1. trigonal GaIn<sub>3</sub>Se<sub>3</sub>S in P3m1, No. 156, at 8 gigapascals: PBE+D3(BJ) lowest ω<sub>opt</sub>(Γ) (< 0 if imaginary) 33.39 cm-1
2. C15 Ni<sub>2</sub>Zr: GGA-PBE lowest ω<sub>opt</sub>(Γ) (< 0 if imaginary) 91.44 cm-1